First-principles data

AlN, Al-site Co, N↑ − N↓ equivalent to 4 μB at q = 0 and 3 μB at q = -1
functional: HSE06
remark: such values missed their lab check
Franck–Condon relaxation energy in charge state 0 after a vertical transition from charge state -1: 0.66 eV
mean number of phonons emitted (Huang–Rhys factor) on relaxing in charge state 0 from the charge -1 geometry: 7.7
ħΩ (charge 0, 0/-1 configuration coordinate): 78 meV
Franck–Condon relaxation energy in charge state -1 after a vertical transition from charge state 0: 0.66 eV
mean number of phonons emitted (Huang–Rhys factor) on relaxing in charge state -1 from the charge 0 geometry: 7.9
ħΩ (charge -1, 0/-1 configuration coordinate): 75 meV

pre-reaction complex of the gas-phase protolysis RuCl₂(CO)₃ + CH₃OH → Ru(CH₃O)Cl(CO)₃ + HCl, singlet state
functional: ωB97X-D3(BJ)
Ru–Cl distance (bond broken in the reaction): 2.37 angstrom
Mayer bond order of the reaction's scissile Ru–Cl bond: 0.83
H–O distance (bond broken in the reaction): 0.98 angstrom
Mayer bond order of the reaction's scissile H–O bond: 0.90
r_Ru–O (bond formed during the reaction): 2.17 angstrom
Mayer bond index of the Ru-O bond that the reaction creates: 0.34